crystal & symmetry & theory & remark & highest-frequency Γ mode without LO–TO splitting [cm-1] \\
\hline
Sr3MoO6 & Cmc21 & r²SCAN & without LO-TO splitting & 903 \\